Calculated properties

1. H-covered 2×2 GaP(001) surface, neutral Cd atom on Ga's site, each dimer carrying one hydrogen atom, supercell area 1.18 nm²: HSE06-D3(BJ)//r²SCAN+rVV10 (remark: r2SCAN+rVV10 missed its lab check) segregation energy from the tenth atomic layer to the second atomic layer (negative if favourable) -0.58 eV, segregation energy from the tenth atomic layer to the fourth atomic layer (negative if favourable) -0.44 eV, segregation energy from the tenth atomic layer to the eighth atomic layer (negative if favourable) -0.08 eV